Within B2GP-PLYP-D3(BJ)//ωB97X-D3(BJ), gaseous ZrCp(NMe2) (name: (cyclopentadienyl)(dimethylamido)zirconium) (remark: not checked against measurements; a ground state's spin is unsure) is found to have an adiabatic electron affinity EA_ad of 0.21 eV and a vertical detachment energy of the anion of 0.24 eV. Within ωB97M-V//ωB97X-D3(BJ), gaseous WCl4(SMe) (name: tetrachloro(methanethiolato)tungsten) (remark: not checked against measurements) is found to have an adiabatic electron affinity EA_ad of 3.26 eV. gaseous tBuCl (name: tert-butyl chloride) was studied in CCSD(T)//ωB97X-D3(BJ) (remark: not checked against measurements), where its adiabatic electron affinity (anion is a weakly bound complex of fragments) equals 0.25 eV and its E(neutral) − E(anion) at the optimised anion geometry (weakly bound fragments) equals 3.28 eV. gaseous TiI2 (name: titanium diiodide) was studied in r²SCAN-D4//ωB97X-D3(BJ) (remark: not checked against measurements; a ground state's spin is unsure), where its adiabatic electron affinity EA_ad equals 1.77 eV. gaseous MoI (name: molybdenum monoiodide) was studied in CCSD(T)//ωB97X-D3(BJ) (remark: not checked against measurements), where its adiabatic electron affinity EA_ad equals 1.49 eV. Within ωB97M-V//ωB97X-D3(BJ), gaseous GeH2(NEtMe) (name: (ethylmethylamido)dihydridogermanium) (remark: not checked against measurements) is found to have an adiabatic electron affinity EA_ad of 1.56 eV. Within ωB97M-V//ωB97X-D3(BJ), gaseous SnCl3(NCMe) (name: (acetonitrile)trichlorotin) (remark: not checked against measurements) is found to have an adiabatic electron affinity (anion is a weakly bound complex of fragments) of 4.24 eV. gaseous Ta(OEt)3 (name: triethoxotantalum) was studied in PBE0-D3(BJ)//ωB97X-D3(BJ) (remark: not checked against measurements; the ion is at best metastable), where its adiabatic electron affinity EA_ad equals -0.36 eV and its vertical detachment energy of the anion equals 0.43 eV. gaseous Mo(EtCp)2H2 (name: bis(ethylcyclopentadienyl)dihydridomolybdenum) was studied in B2GP-PLYP-D3(BJ)//ωB97X-D3(BJ) (remark: not checked against measurements; the ion is at best metastable), where its adiabatic electron affinity EA_ad equals -0.72 eV and its vertical detachment energy of the anion equals 0.51 eV. Within ωB97M-V//ωB97X-D3(BJ), gaseous RuCpH(CO)2 (name: dicarbonyl(cyclopentadienyl)hydridoruthenium) (remark: not checked against measurements; the ion is at best metastable; a dipole-bound anion wouldn't show in this basis) is found to have an adiabatic electron affinity EA_ad of -0.07 eV. gaseous GaMe(hfac) (name: (hexafluoroacetylacetonato)(methyl)gallium) was studied in r²SCAN-D4//ωB97X-D3(BJ) (remark: not checked against measurements; a ground state's spin is unsure), where its adiabatic electron affinity EA_ad equals 1.76 eV and its vertical detachment energy of the anion equals 2.45 eV. gaseous Rh(MeCp)(C4H6) (name: (butadiene)(methylcyclopentadienyl)rhodium) was studied in r²SCAN-D4//ωB97X-D3(BJ) (remark: not checked against measurements; the ion is at best metastable), where its adiabatic electron affinity (anion optimises to a rearranged structure) equals -0.27 eV and its vertical detachment energy (VDE) of the structurally rearranged anion equals 1.50 eV. gaseous BCl2(OtBu) (name: (tert-butoxy)dichloroborane) was studied in ωB97M-V//ωB97X-D3(BJ) (remark: not checked against measurements; the ion is at best metastable; a dipole-bound anion wouldn't show in this basis), where its adiabatic electron affinity EA_ad equals -0.39 eV. Within PBE0-D3(BJ)//ωB97X-D3(BJ), gaseous SeHCl (name: chlorohydridoselenium) (remark: this method's mean absolute error is over its lab check's limit) is found to have an adiabatic electron affinity EA_ad of 1.73 eV. Within r²SCAN-D4//ωB97X-D3(BJ), gaseous TeHF (name: fluorohydridotellurium) (remark: this method's mean absolute error is over its lab check's limit) is found to have an adiabatic electron affinity EA_ad of 1.33 eV. gaseous ZnEt(OH) (name: ethyl(hydroxo)zinc) was studied in r²SCAN-D4//ωB97X-D3(BJ) (remark: not checked against measurements; the ion is at best metastable), where its adiabatic electron affinity EA_ad equals -0.10 eV and its vertical detachment energy of the anion equals 0.48 eV. gaseous ReF4 (name: rhenium tetrafluoride) was studied in r²SCAN-D4//ωB97X-D3(BJ) (remark: not checked against measurements; a ground state's spin is unsure), where its adiabatic electron affinity EA_ad equals 2.85 eV and its vertical detachment energy of the anion equals 2.98 eV. Within B2GP-PLYP-D3(BJ)//ωB97X-D3(BJ), gaseous ReO(NH2) (name: amidooxorhenium) (remark: not checked against measurements; a ground state's spin is unsure) is found to have an adiabatic electron affinity EA_ad of 1.44 eV and a vertical detachment energy of the anion of 1.64 eV. Within B2GP-PLYP-D3(BJ)//ωB97X-D3(BJ), gaseous MoO2Cl (name: chlorodioxomolybdenum) (remark: not checked against measurements; a ground state's spin is unsure) is found to have an adiabatic electron affinity EA_ad of 2.28 eV. gaseous C2H (name: ethynyl radical) was studied in r²SCAN-D4//ωB97X-D3(BJ) (remark: this method's mean absolute error is over its lab check's limit), where its adiabatic electron affinity EA_ad equals 2.87 eV. Within ωB97M-V//ωB97X-D3(BJ), gaseous Ir(PF3) (name: (trifluorophosphine)iridium) (remark: not checked against measurements; unsure, as CCSD(T) disagrees; includes a large, rough spin-orbit shift; a ground state's spin is unsure) is found to have an adiabatic electron affinity EA_ad of 0.94 eV and a vertical detachment energy of the anion of 1.14 eV. gaseous GaMe3 (name: trimethylgallium (TMGa)) was studied in ωB97M-V//ωB97X-D3(BJ) (remark: not checked against measurements; the ion is at best metastable), where its adiabatic electron affinity EA_ad equals -0.20 eV and its vertical detachment energy of the anion equals 0.56 eV. gaseous SiF(OEt) (name: ethoxofluorosilicon) was studied in B2GP-PLYP-D3(BJ)//ωB97X-D3(BJ) (remark: not checked against measurements; the ion is at best metastable), where its adiabatic electron affinity EA_ad equals -0.06 eV and its vertical detachment energy of the anion equals 0.31 eV. gaseous TiF2(NMe2) (name: (dimethylamido)difluorotitanium) was studied in B2GP-PLYP-D3(BJ)//ωB97X-D3(BJ) (remark: not checked against measurements; a ground state's spin is unsure), where its adiabatic electron affinity EA_ad equals 0.43 eV and its vertical detachment energy of the anion equals 1.13 eV. gaseous CF2Cl2 (name: dichlorodifluoromethane) was studied in B2GP-PLYP-D3(BJ)//ωB97X-D3(BJ) (remark: not checked against measurements), where its electron affinity (adiabatic, anion much stretched) equals 0.70 eV and its vertical electron detachment energy of the strongly stretched anion equals 3.01 eV. gaseous SiH(NEt2) (name: (diethylamido)hydridosilicon) was studied in r²SCAN-D4//ωB97X-D3(BJ) (remark: not checked against measurements; more diffuse functions might bind the anion more), where its adiabatic electron affinity EA_ad equals 0.29 eV and its vertical detachment energy of the anion equals 0.33 eV. gaseous Ru(allyl)(CO) (name: (allyl)(carbonyl)ruthenium) was studied in ωB97M-V//ωB97X-D3(BJ) (remark: not checked against measurements; unsure, as CCSD(T) disagrees; a ground state's spin is unsure), where its adiabatic electron affinity EA_ad equals 0.83 eV. Within CCSD(T)//ωB97X-D3(BJ), gaseous BiF2 (name: bismuth difluoride) (remark: not checked against measurements; a ground state's spin is unsure) is found to have an adiabatic electron affinity EA_ad of 1.75 eV and a vertical detachment energy of the anion of 2.86 eV. Within r²SCAN-D4//ωB97X-D3(BJ), gaseous GaMe2(nPr) (name: dimethyl(propyl)gallium) (remark: not checked against measurements; the ion is at best metastable) is found to have an adiabatic electron affinity EA_ad of 0.03 eV and a vertical detachment energy of the anion of 0.78 eV. Within ωB97M-V//ωB97X-D3(BJ), gaseous Fe(CO)3 (name: tricarbonyliron) (remark: not checked against measurements; unsure, as CCSD(T) disagrees; a ground state's spin is unsure) is found to have an adiabatic electron affinity EA_ad of 1.36 eV and a vertical detachment energy of the anion of 2.00 eV. gaseous C5F7 (SMILES F[C]1C(F)=C(F)C(F)(F)C1(F)F) was studied in ωB97M-V//ωB97X-D3(BJ) (remark: not checked against measurements), where its adiabatic electron affinity EA_ad equals 2.31 eV. Within CCSD(T)//ωB97X-D3(BJ), gaseous iPr (name: isopropyl radical) (remark: more diffuse functions might bind the anion more; the ion is at best metastable) is found to have an adiabatic electron affinity EA_ad of -0.23 eV.